First-principles data

| Formula | Case | Method | Remark | C_Q (e²qQ/h) of ¹¹⁵In [MHz] |
|---|---|---|---|---|
| amorphous InGaZnO₄ | In atom (bonded to 6 O; 3.75 Å from the defect) at an O vacancy (charge 0; the missing O was bonded to 3 In and 1 Ga; nearest metals Ga at 1.8 Å, In at 2.0 Å, In at 2.3 Å, In at 2.6 Å and Ga at 3.6 Å) | LAK on r²SCAN geometries | such values missed their lab check, which had only other elements; a learned potential made the glass; it may ionize in a larger cell | 150 |